Relaxed structures from a DFT study of C on B's site next to C on B's site in BN (F-43m)

They can include metastable forms, forms that only their symmetry keeps from distorting, and reference structures, such as a clean host or a free molecule. Many lattices were held, and may come from another functional. Learned potentials proposed many of the starting structures, and made any amorphous part.

A supercell with the defect (106 B, 2 C and 108 N atoms, charge -1, net moment 1 μB), relaxed in HSE06:
216
Lattice="0 10.8294 0 -10.8294 0 0 0 0 10.8294" pbc="T T T"
B -9.01 1.775 0.007
B -5.421 1.802 0.008
B -10.825 3.603 0.002
B -7.226 3.602 0.007
B -9.024 5.422 0.002
B -5.421 9.021 0.002
C -9.259 9.309 0.531
N -9.954 0.83 0.87
N -6.317 0.898 0.91
N -2.716 0.906 0.901
N -8.127 2.694 0.909
N -4.512 2.709 0.904
N -0.894 2.693 0.901
N -9.927 4.51 0.903
N -6.318 4.509 0.904
N -2.701 4.512 0.901
N -8.124 6.319 0.906
N -4.512 6.311 0.902
N -0.893 6.329 0.902
N -6.313 8.123 0.91
N -2.718 8.114 0.9
N -4.511 9.926 0.904
N -0.94 9.914 0.894
N -9.937 8.132 0.993
N -8.042 9.911 0.988
C -9.351 10.422 1.452
B -5.414 0.001 1.811
B -10.817 1.782 1.815
B -7.232 1.791 1.85
B -3.615 1.807 1.805
B -9.023 3.599 1.804
B -5.413 3.613 1.811
B -1.798 3.605 1.803
B -10.825 5.414 1.802
B -7.221 5.414 1.802
B -3.61 5.411 1.804
B -9.008 7.206 1.83
B -5.415 7.216 1.802
B -1.822 7.208 1.803
B -3.617 9.022 1.804
B -1.82 10.827 1.797
B -7.169 9.012 1.866
B -0.1 8.98 1.853
N -4.511 0.907 2.71
N -0.904 0.9 2.704
N -9.921 2.698 2.703
N -6.295 2.729 2.714
N -2.705 2.709 2.706
N -8.121 4.51 2.708
N -4.505 4.516 2.708
N -0.899 4.511 2.704
N -9.926 6.313 2.716
N -6.315 6.315 2.71
N -2.71 6.31 2.706
N -8.108 8.118 2.727
N -4.511 8.119 2.711
N -0.947 8.101 2.731
N -9.965 9.905 2.688
N -6.295 9.931 2.733
N -2.716 9.927 2.71
N -8.044 0.983 2.794
B -10.824 0.024 3.609
B -7.227 0.045 3.608
B -3.616 0.004 3.611
B -8.979 1.797 3.603
B -5.414 1.813 3.618
B -1.806 1.809 3.608
B -10.821 3.604 3.604
B -7.212 3.611 3.616
B -3.607 3.613 3.61
B -9.021 5.407 3.613
B -5.411 5.415 3.611
B -1.803 5.411 3.608
B -7.21 7.213 3.624
B -3.612 7.218 3.61
B -0.004 7.212 3.618
B -9.008 9.028 3.614
B -5.407 9.03 3.622
B -1.825 9.025 3.621
N -9.924 0.907 4.509
N -6.295 0.911 4.538
N -2.709 0.907 4.508
N -8.116 2.732 4.535
N -4.505 2.713 4.516
N -0.902 2.71 4.506
N -9.925 4.512 4.51
N -6.31 4.517 4.516
N -2.704 4.514 4.511
N -8.119 6.314 4.516
N -4.509 6.317 4.513
N -0.903 6.314 4.513
N -9.929 8.128 4.504
N -6.312 8.121 4.518
N -2.714 8.122 4.517
N -8.124 9.934 4.51
N -4.509 9.929 4.518
N -0.901 9.93 4.503
B -9.026 0.004 5.411
B -5.415 0.007 5.422
B -1.809 0.006 5.408
B -10.825 1.81 5.407
B -7.215 1.812 5.419
B -3.611 1.809 5.416
B -9.016 3.616 5.416
B -5.412 3.612 5.418
B -1.802 3.613 5.412
B -10.826 5.414 5.414
B -7.215 5.413 5.42
B -3.607 5.416 5.415
B -9.021 7.221 5.417
B -5.412 7.219 5.418
B -1.805 7.22 5.416
B -7.222 9.029 5.415
B -3.616 9.026 5.414
B -0.001 9.03 5.414
N -8.124 0.906 6.315
N -4.511 0.906 6.322
N -0.91 0.912 6.304
N -9.928 2.719 6.309
N -6.313 2.711 6.325
N -2.708 2.712 6.315
N -8.12 4.513 6.32
N -4.508 4.513 6.318
N -0.901 4.516 6.315
N -9.927 6.317 6.313
N -6.311 6.314 6.315
N -2.705 6.317 6.316
N -8.122 8.122 6.313
N -4.508 8.121 6.313
N -0.906 8.123 6.309
N -9.933 9.931 6.31
N -6.319 9.928 6.317
N -2.718 9.93 6.304
B -3.619 0.003 7.215
B -0.012 0.009 7.205
B -9.031 1.814 7.208
B -5.418 1.805 7.224
B -1.81 1.81 7.213
B -10.828 3.615 7.217
B -7.218 3.61 7.224
B -3.61 3.612 7.22
B -9.016 5.414 7.219
B -5.413 5.413 7.221
B -1.801 5.418 7.22
B -10.822 7.226 7.221
B -7.216 7.216 7.22
B -3.61 7.219 7.219
B -9.029 9.025 7.223
B -5.418 9.019 7.216
B -1.82 9.03 7.203
B -7.232 10.822 7.224
N -9.937 0.933 8.088
N -6.322 0.899 8.125
N -2.723 0.909 8.111
N -8.123 2.706 8.125
N -4.515 2.709 8.123
N -0.909 2.718 8.115
N -9.926 4.511 8.125
N -6.314 4.508 8.123
N -2.706 4.515 8.121
N -8.119 6.298 8.102
N -4.508 6.313 8.119
N -0.9 6.319 8.121
N -9.929 8.127 8.113
N -6.301 8.118 8.102
N -2.711 8.121 8.117
N -8.134 9.923 8.118
N -4.517 9.926 8.119
N -0.944 9.932 8.079
B -1.831 0.004 8.999
B -7.226 1.795 9.028
B -3.619 1.808 9.023
B -0.011 1.812 9.008
B -9.023 3.605 9.03
B -5.418 3.607 9.027
B -1.807 3.615 9.023
B -10.821 5.422 9.027
B -7.217 5.415 9.022
B -3.61 5.414 9.024
B -8.988 7.243 9.037
B -5.42 7.214 9.019
B -1.801 7.223 9.022
B -7.248 8.987 9.04
B -3.619 9.022 9.02
B -0.011 9.051 8.993
B -9.066 10.822 9.003
B -5.424 10.822 9.026
N -10.085 10.054 9.764
N -8.131 0.882 9.933
N -4.518 0.902 9.927
N -0.961 0.935 9.901
N -9.929 2.691 9.935
N -6.322 2.702 9.93
N -2.717 2.717 9.926
N -8.124 4.51 9.93
N -4.509 4.507 9.928
N -0.899 4.512 9.928
N -9.921 6.326 9.93
N -6.298 6.295 9.926
N -2.706 6.316 9.926
N -8.047 8.041 9.853
N -4.516 8.118 9.925
N -0.902 8.13 9.922
N -6.322 9.919 9.932
N -2.72 9.926 9.918
B -0.077 0.009 10.729
B -1.824 1.815 10.821
B -3.613 3.612 10.828
B -5.416 5.408 10.824
B -1.798 5.418 10.827
B -10.812 7.239 10.809
B -7.236 7.234 10.792
B -3.617 7.215 10.826
B -1.821 9.018 10.819
B -7.206 10.827 10.824
B -3.617 10.828 10.826
